Simulation summary

DFT (PBE) predicts that the (110) surface of WAl4 (I4/m) (9.3 Å film) has a specific surface energy of 1.6 J/m².
DFT (PBEsol) predicts that the (11-20) trigonal ZrWC surface (P3m1) (4.7 Å thick film) has a mean NN distance of 2.090 Å, an extent of the slab's atomic coordinates along the surface normal of 3.243 Å and a smallest interatomic separation of 2.007 Å.
DFT (r2SCAN) predicts that tetragonal SnGeO4 (P-421m) has a lattice parameter a of 4.588 Å, a unit-cell edge length c of 6.100 Å, a density ρ of 6.604 g cm⁻³, a mean NN distance of 1.923 Å and a smallest interatomic separation of 1.899 Å.
DFT (LDA) gives the (010) surface of Sr3Ca2O5 (C2/m) (3.5 Å film) a specific surface energy of 1.2 J/m².
PW91 predicts that Zr substituting for Hf in C15 HfZn2 (Fd-3m) (1 in 8) (remark: doubtful) has an electronic DOS in a window of about ±0.4 eV centered on the Fermi energy of 0.895 states/eV per atom.
DFT (r2SCAN) gives monoclinic Mg2Ti3SnO10 (Cm) (remark: doubtful: it includes the strain energy of another functional's geometry) an E_f of -3.0 eV/atom.
DFT (PBEsol) predicts that rhombohedral In2ScAlO6 (R3) (remark: doubtful) has a hole conductivity effective mass (directional harmonic mean) of 2.436 m0.
HSE06@PBE gives zinc blende SiGe (F-43m) a calculated lowest direct band-gap energy E_dir of 2.504 eV.
DFT (PBEsol) gives HfZrTiN3 (Imm2) an electronic DOS in a window of about ±0.4 eV centered on the Fermi energy of 0.392 states/eV per atom.
hybrid DFT (HSE06) predicts that a sheet of HfSTe (remark: doubtful) has an ionization potential (IP) of 4.8 eV.
DFT (PBEsol) gives the (100) surface of Te2Se (C2) (7.2 Å film) (remark: doubtful: the k-points may have missed a band edge, or a crossing of bands) an ionization potential (IP) of 4.9 eV.
SevenNet-l3i5 (machine-learned potential) gives the (100) tetragonal NiZrP2 surface (P4/nmm) (5.4 Å thick film) a specific surface energy of 1.4 J/m².